Computed values

crystal	functional	remark	result
a-Si0.51Al0.39Zr0.1O0.921N0.589	r2SCAN+rVV10	a learned potential made the glass	electronic dielectric constant 3.43; εs 8.96
a-(TiO2)0.718(Al2O3)0.282	r2SCAN+rVV10	a learned potential made the glass; this method failed its lab check; its conductivities tend to be low	κAF(600 K) 1.59 W m⁻¹ K⁻¹
a-(La2O3)0.51(Ta2O5)0.49	r2SCAN+rVV10	a learned potential made the glass	electronic dielectric constant 4.20; εs 21.7
amorphous Sn80In14Si6 oxide	r2SCAN+rVV10	a learned potential made the glass; this method failed its lab check; its conductivities tend to be low	κAF(100 K) 0.421 W m⁻¹ K⁻¹; κAF(150 K) 0.557 W m⁻¹ K⁻¹; κAF(200 K) 0.651 W m⁻¹ K⁻¹; κAF(250 K) 0.717 W m⁻¹ K⁻¹; κAF(400 K) 0.820 W m⁻¹ K⁻¹; κAF(500 K) 0.852 W m⁻¹ K⁻¹